crystal & space group & case & method & remark & result \\
\hline
Ba2CrNbSO5 & I4mm & - & OFR2 & not the ground state & E_form -2.5 eV/atom \\
V7W & I4/mmm & - & DFT-PBEsol & - & volume per atom 13 Å³/atom \\
FrCsAgGaCl6 & F-43m & - & DFT-PBEsol & - & electron effective mass 0.25 m_e \\
KLiCdS2 & P2/c & - & DFT-r2SCAN & doubtful: two programs disagree under PBEsol & unit cell dimension b 5.651 Å; Li-site bond length averaged over the 2 nearest neighbours 2.228 Å \\
ordered Sc0.25Al0.5Ga0.25N & Pmm2 & - & PET-MAD-S 1.6 (machine-learned potential) & without LO-TO splitting & highest phonon wavenumber at q = 0 (without LO–TO splitting) 723 cm⁻¹ \\
Nb6C2ON3 & Cm & +1.2% biaxial strain in the (001) plane & SevenNet-l3i5 (machine-learned potential) & - & volume per atom 12 Å³/atom \\
ordered Mg0.75Zn0.25O & P4/mmm & ε_[100] = -3%, uniaxial & DFT-PBEsol & - & volume per atom 9 Å³/atom \\
CsLuO2 & P63/mmc & - & DFT (LDA) & without LO-TO splitting & highest phonon wavenumber at q = 0 (without LO–TO splitting) 489 cm⁻¹ \\